DFT results

At the r2SCAN level, a nearest-neighbor Sc_Mg–B_Mg pair in rocksalt magnesium monoxide (defect charge of 0) (remark: such values missed their lab check) shows an initial-state chemical shift of the oxygen 1s binding energy for one atom 3.0 Å from the centre of the defect, referenced to the perfect lattice of 0.27 eV, an initial-state chemical shift of the oxygen 1s binding energy for one atom 3.3 Å from the centre of the defect, referenced to the perfect lattice of -0.58 eV, an initial-state chemical shift of the oxygen 1s binding energy for one atom 3.5 Å from the centre of the defect, referenced to the perfect lattice of -0.16 eV and an initial-state chemical shift of the oxygen 1s binding energy for one atom 3.6 Å from the centre of the defect, referenced to the perfect lattice of -0.15 eV.